Simulation summary

r2SCAN+rVV10 predicts that a surface Ir atom (bonded to 9 Ir, and to Cl of the adsorbate; 1.2 Å below the adsorbate-free surface's top heavy atom) beside intact adsorbed SiH3Cl on Ir(111) with one fcc-bound O atom per four top-layer Ir atoms (2×2 periodicity) (coverage 0.98 per nm²) (remark: at best metastable, as a reacted form is lower) has a minimum bond distance r_min(Ir–Ir) of 2.72 Å, a longest Ir–Ir bond of 2.73 Å and a d(Ir–Cl_ads) of 2.55 Å.